Computed values

luzonite Ga0.75Al0.25As, Pt atom occupying a Ga lattice site, alloy with an ordered atomic arrangement
functional: DFT-r2SCAN
remark: this charge state isn't settled
closest platinum–arsenic distance, charge state +1: 2.41 angstrom
Pt off-site displacement, q = +1: 0.20 angstrom
closest platinum–arsenic distance, charge state 0: 2.41 angstrom
Pt off-site displacement, q = 0: 0.19 angstrom
closest platinum–arsenic distance, charge state -1: 2.42 angstrom
Pt off-site displacement, q = -1: 0.19 angstrom